Simulation summary

Pca2_1 ZrO2:(La,Al) with 6.25% La and 6.25% Al on the cation sublattice and 3.12% charge-compensating V_O on the O sublattice, at zero stress, single quasirandom Zr28La2Al2O62 supercell without domain walls, tensor axes: 1 long axis, 3 along P (P = 0 in fluorite) by PBEsol (remark: not checked against measurements; the polar phase is strongly distorted) => piezoelectric strain constant d33 -3.4 pm/V, piezoelectric strain constant d31 7.9 pm/V, piezoelectric strain constant d32 -9.1 pm/V, piezoelectric strain constant d15 4.3 pm/V, piezoelectric strain constant d24 23.0 pm/V, effective d33,f of a film clamped by its substrate, along c -4.15 pm/V
wz-GaN with a cation-site Nd concentration of 25%, zero stress, one Ga36Nd12N48 special quasirandom structure (SQS), single-domain by LDA (remark: the same calculation in r2SCAN+rVV10 missed its lab check) => piezoelectric strain constant d33 9.4 pm/V, piezoelectric strain constant d31 -4.9 pm/V, piezoelectric strain constant d15 -7.6 pm/V, effective d33,f of a film clamped by its substrate, along c 5.06 pm/V
La- and Ta-codoped o-Hf0.5Zr0.5O2 (Pca2₁), La at 6.25% and Ta at 6.25% of the cation sublattice, at zero stress, single quasirandom Hf14Zr14La2Ta2O64 supercell without domain walls, tensor axes: 1 long axis, 3 along P (P = 0 in fluorite) by PBEsol (remark: not checked against measurements) => piezoelectric strain constant d33 -2.9 pm/V, piezoelectric strain constant d31 -3.4 pm/V, piezoelectric strain constant d32 -1.8 pm/V, piezoelectric strain constant d15 -3.1 pm/V, piezoelectric strain constant d24 9.4 pm/V, effective d33,f of a film clamped by its substrate, along c -4.59 pm/V
polar Pca2₁ phase of HfO2 with 6.25 cat.% Yb and compensating vacancies on 1.56% of O sites, at zero stress, single quasirandom Hf30Yb2O63 supercell without domain walls, tensor axes: 1 long axis, 3 along P (P = 0 in fluorite) by HSE06 (remark: not checked against measurements) => piezoelectric strain constant d33 -1.5 pm/V, piezoelectric strain constant d31 -3.3 pm/V, piezoelectric strain constant d32 -1.6 pm/V, piezoelectric strain constant d15 -3.2 pm/V, piezoelectric strain constant d24 5.6 pm/V, effective d33,f of a film clamped by its substrate, along c -2.89 pm/V
wurtzite GaN with Gd on 8.33% of the cation sites, stress-free, one quasi-random Ga44Gd4N48 cell, single domain by PBEsol (remark: the same calculation in r2SCAN+rVV10 missed its lab check) => piezoelectric strain constant d33 4.7 pm/V, piezoelectric strain constant d31 -2.3 pm/V, piezoelectric strain constant d15 -3.7 pm/V, effective d33,f of a film clamped by its substrate, along c 3.24 pm/V
polar orthorhombic (Pca21) HfO2 with Sn on 18.8% of the cation sites, at zero stress, single quasirandom Hf26Sn6O64 supercell without domain walls, tensor axes: 1 long axis, 3 along P (P = 0 in fluorite) by HSE06 (remark: not checked against measurements; uncertain, as one strain is very soft) => piezoelectric strain constant d33 -13.0 pm/V, piezoelectric strain constant d31 -52.9 pm/V, piezoelectric strain constant d32 3.8 pm/V, piezoelectric strain constant d15 -21.1 pm/V, piezoelectric strain constant d24 1.9 pm/V
polar orthorhombic (Pca21) HfO2 with Al on 12.5% of the cation sites and compensating vacancies on 3.12% of the O sites, with the dopants clustered on neighbouring sites, stress-free, Hf28Al4O62 cell, single domain, axis 1 the long one and 3 along the polarization as counted from fluorite by PBEsol (remark: not checked against measurements) => piezoelectric strain constant d33 -3.0 pm/V, piezoelectric strain constant d31 -3.6 pm/V, piezoelectric strain constant d32 -0.8 pm/V, piezoelectric strain constant d15 -4.2 pm/V, piezoelectric strain constant d24 5.8 pm/V, effective d33,f of a film clamped by its substrate, along c -4.18 pm/V
B/Y co-substituted wurtzite AlN with cation-site fractions of 4.17% B and 4.17% Y, zero stress, one Al44B2Y2N48 special quasirandom structure (SQS), single-domain by r2SCAN (remark: the same calculation in r2SCAN+rVV10 missed its lab check) => piezoelectric strain constant d33 5.5 pm/V, piezoelectric strain constant d31 -2.3 pm/V, piezoelectric strain constant d15 -2.6 pm/V, effective d33,f of a film clamped by its substrate, along c 4.10 pm/V
La- and Mo-codoped o-ZrO2 (Pca2₁), La at 6.25% and Mo at 3.12% of the cation sublattice, at zero stress, single quasirandom Zr29La2MoO64 supercell without domain walls, tensor axes: 1 long axis, 3 along P (P = 0 in fluorite) by PBEsol (remark: not checked against measurements) => piezoelectric strain constant d33 -3.4 pm/V, piezoelectric strain constant d31 -5.7 pm/V, piezoelectric strain constant d32 -2.7 pm/V, piezoelectric strain constant d15 -4.2 pm/V, piezoelectric strain constant d24 10.1 pm/V, effective d33,f of a film clamped by its substrate, along c -5.91 pm/V
Pca2_1 ZrO2:(Y,Ti) with 6.25% Y and 3.12% Ti on the cation sublattice and 1.56% charge-compensating V_O on the O sublattice, at zero stress, single quasirandom Zr29Y2TiO63 supercell without domain walls, tensor axes: 1 long axis, 3 along P (P = 0 in fluorite) by r2SCAN+rVV10 (remark: not checked against measurements; uncertain, as one strain is very soft; functionals disagree widely) => piezoelectric strain constant d33 -2.1 pm/V
wz-GaN with a cation-site Sc concentration of 41.7%, zero stress, one Ga28Sc20N48 special quasirandom structure (SQS), single-domain by LDA (remark: the same calculation in r2SCAN+rVV10 missed its lab check) => piezoelectric strain constant d33 22.5 pm/V, piezoelectric strain constant d31 -8.5 pm/V, piezoelectric strain constant d15 -3.5 pm/V, effective d33,f of a film clamped by its substrate, along c 10.75 pm/V
polar orthorhombic (Pca21) Hf0.5Zr0.5O2 with Sb on 18.8% of the cation sites and compensating vacancies on 4.69% of the O sites, stress-free, one quasi-random Hf13Zr13Sb6O61 cell, single domain, axis 1 the long one and 3 along the polarization as counted from fluorite by HSE06 (remark: not checked against measurements; uncertain, as one strain is very soft) => piezoelectric strain constant d33 -3.2 pm/V, piezoelectric strain constant d31 -10.8 pm/V, piezoelectric strain constant d32 -4.7 pm/V, piezoelectric strain constant d15 -22.0 pm/V, piezoelectric strain constant d24 3.8 pm/V